formula & space group & case & theory & result \\
\hline
WMnCa$_2$O$_6$(001) & P2$_1$/c & O-terminated, with O and MnW beneath, from the bulk band edges & r2SCAN+U & ionization potential 5.36 eV \\
AuKS$_5$ & Ibam & substitutional nitrogen impurity at the sulfur site, Wyckoff position 8j (0.07, 0.16, 0), chemical potential limit giving the lowest defect formation energy & r2SCAN with HSE06 band edges & formation energy with Fermi level in mid gap 2.83 eV \\
CaBe2Ge2-type Pd$_2$SrSb$_2$(101) & - & Sr-terminated, with Sr beneath and, on the other side, PdSb-terminated, with PdSb and PdSb beneath & r2SCAN & mean surface energy 0.80 J/m²; mean tensile surface stress averaged over directions 0.8 N/m \\
Ta5S8 & C2/m & - & r2SCAN+rVV10 & calculated layer band gap 0.00 eV \\